optB88-vdW//rev-vdW-DF2 run on elementary step RhCl(PF3)2* → RhCl(PF3)* + PF3* on Rh(111) at an B precoverage of 23.5 nm⁻², periodic surface cell of 1.57 square nanometres (remark: the same calculation in rev-vdW-DF2 missed its lab check on clean surfaces' barriers; the layer has a lower arrangement that the search missed; the barrier may be far too high, as the path may not begin at the reactant's lowest pose; the surface itself rearranges; the search may have missed a lower arrangement of the layer) finished: saddle-point energy with respect to the gaseous reactant = -3.17 eV
r²SCAN run on amorphous 3:2:1 indium-gallium-zinc oxide, O atom (bonded to 1 In, 1 Ga and 1 Zn; 3.24 Å from the defect) at an O vacancy (charge 0; the missing O was bonded to 1 In, 1 Ga and 2 Zn; nearest metals In at 1.7 Å, Zn at 1.9 Å, Zn at 2.2 Å, Ga at 2.6 Å and In at 3.6 Å) (remark: such values missed their lab check; a learned potential made the glass; includes a lasting rearrangement of the glass) finished: C_Q(¹⁷O) = 4.59 MHz, asymmetry parameter of the nuclear quadrupole interaction = 0.69
LAK on r2SCAN geometries run on amorphous ternary oxide containing gallium and zinc in a mole ratio of 1 to 2, O atom (neighbours Ga at 1.77 Å (which has 3 O), Zn at 1.98 Å (4 O), Zn at 2.04 Å (4 O); 3.35 Å from the defect) at an O vacancy (charge +2; the missing O was bonded to 1 Ga and 2 Zn; nearest metals Zn at 1.7 Å, Ga at 2.6 Å, Zn at 3.1 Å, Zn at 3.2 Å and Ga at 3.3 Å) (remark: such values missed their lab check; a learned potential made the glass) finished: C_Q(¹⁷O) = 5.56 MHz, asymmetry parameter of the nuclear quadrupole interaction = 0.29
r²SCAN run on amorphous-phase InGaZnO4, Ga atom (bonded to 5 O; to 4 O without the defect; 3.21 Å from the defect) at an O vacancy with one H 2.6 Å away (charge -1; as H on metal; the missing O was bonded to 1 In, 1 Ga and 1 Zn; the metals nearest to the vacant site are In at 1.5 Å, Ga at 1.6 Å, Ga at 2.6 Å, Ga at 3.5 Å and Ga at 3.6 Å) (remark: not checked against measurements; a learned potential made the glass; the structure isn't a minimum in HSE06; metals trap two of the electrons, and in HSE06 such forms are almost never as stable as charge +1; without the cell's charged background, about 0.2 eV higher per unit of positive charge; with the core hole its sign may differ) finished: initial-state Ga 1s core-level shift (CLS) from the mean Ga binding energy in the defect-free film = -0.50 eV, defect-induced initial-state shift in the Ga 1s binding energy of the same atom = -0.58 eV